Calculated properties

hybrid DFT (HSE06) run on Cs4MgAs2 (R-3m) finished: a = 6.394 Å, length of lattice vector c = 29.18 Å, D_calc = 3.403 g/cm3, mean nearest-neighbor separation = 3.176 Å, average As nearest-neighbor distance = 2.460 Å
hybrid DFT (HSE06) run on Pd9Au2Zn (P4/mmm), silver-for-palladium substitution (Ag_{Pd}) (site 2 of 4), 1-in-36 replacement (remark: doubtful: it includes the strain energy of another functional's geometry) finished: substitution energy E_sub = -0.17 eV
HSE12s run on GaAsO4(110) slab (C222_1), 10.0 Å slab finished: ionization potential = 9.62 eV
DFT (LDA) run on ZrTiZnGa(100) slab (I-4m2), 8.3 Å slab finished: work function Φ = 3.59 eV